Calculated properties

Task: estimate the PBEsol on HSE06 geometries result for substitutional indium neighboring a vacancy (In_{Ge}–Va_{Ge}) in diamond-cubic Ge (space group Fd-3m) (at the measured lattice, charge 0, spin 1/2, about C2h symmetry, nucleus: In with 6 Ge at 2.87 to 2.90 Å, part of the defect, 2.87 Å from the atom with the most spin) (remark: probably depends on the cell's size; sensitive to the k-mesh; the isotropic part lacks core polarization).
Answer: ¹¹⁵In isotropic hyperfine constant 87.3 MHz and axial hyperfine parameter b for indium-115 (with A∥ = a + 2b) -0.92 MHz